Within LAK, Ge-for-Al substitution in the Mo(110)/a-Al2O3/Mo(110) stack (excess O: 6.2 nm⁻²) (2.4 Å from the outer electrode plane, interface 1, nearest neighbours 5 O, 8.9×10¹³ per cm²) (remark: one site in one model; includes a wider rearrangement of the stack; only its sign was checked against measurements) is found to have a shift of the metal/oxide barrier for electrons (positive toward higher effective work function) of -0.13 eV.

A free-standing 0.45 nm diameter [100] nanowire of ZrN (Fm-3m) (6 atoms per repeat, as Zr3N3) was studied in PBEsol on rescaled r²SCAN geometries (remark: run without spin, though it may be magnetic), where its density of states at the Fermi level equals 0.923 states/(eV atom).

Within HSE06, the Zn_Si–Zn_Si pair in Si (net magnetization 1 μB (q = -1), 0 μB (q = -2)) is found to have an E(−1/−2) - E_VBM of 0.57 eV and an E_CBM - E(−1/−2) of 0.57 eV.

Within optB88-vdW//rev-vdW-DF2, CH3CH(CH3)CH3(ads) on NiAl(100) with Al termination (remark: the same calculation in rev-vdW-DF2 missed its lab check) is found to have an adsorption energy (negative values indicate binding) of -0.45 eV and a formation energy (reference species: CH4(g), H2(g)) of 1.45 eV.